We ran GGA-PBE on Ru$_{3}$VZr$_{2}$Si$_{3}$ in Amm2 (shear strain of +3.6% between the [100] and [010] directions) (remark: doubtful: differences from other cells or methods may come from unequal k-meshes, smearings or other settings) and found that its largest local spin magnetic moment μ$_{spin}$ is 0.961 μ_B.

When RbCuFeO2 in C2/m is calculated with r²SCAN, the largest local spin magnetic moment μ$_{spin}$ is 3.500 μ_B.